{"formula": "Ti₂ZnCaO₆", "sg": "P4/mmm, no. 123", "xc": "PBEsol", "energy of formation [eV/atom]": -2.59}
{"formula": "tin diselenide", "case": "2D sheet", "xc": "r2SCAN", "remark": "without LO-TO splitting", "top optical phonon [cm-1]": 260}
{"formula": "TiGa₂O₅", "sg": "C2/c, no. 15", "case": "+0.8% strain applied along the [010] axis", "xc": "revTPSS", "calculated smallest direct gap [eV]": 2.591}
{"formula": "rock-salt lanthanum arsenide", "sg": "Fm-3m, no. 225", "case": "-2.4% (001) biaxial strain", "xc": "PBE+D3(BJ)", "calculated band gap [eV]": 0.00}